Task: estimate the rev-vdW-DF2 on r2SCAN+rVV10 geometries result for one Al atom on free-standing monolayer 1T-SnS2 with two S vacancies, one in each face and as close as they can be (remark: not checked against measurements).
Answer: activation energy for penetration of the sheet from its lowest-energy site 1.82 eV